Calculated properties

compound & space group & theory & remark & formation energy [eV/atom] \\
\hline
Ta$_{2}$TiSiC$_{4}$ & P3m1 & LAK & doubtful: it includes the strain energy of another functional's geometry & -0.12 \\
LuScInF$_{7}$ & Amm2 & SevenNet-0 (machine-learned potential) & - & -3.56 \\
CuC4N3 & Ima2 & LDA & doubtful: it includes the strain energy of another functional's geometry & 0.43 \\
Ta$_{6}$TiVCo$_{4}$ & Amm2 & LDA & - & -0.26 \\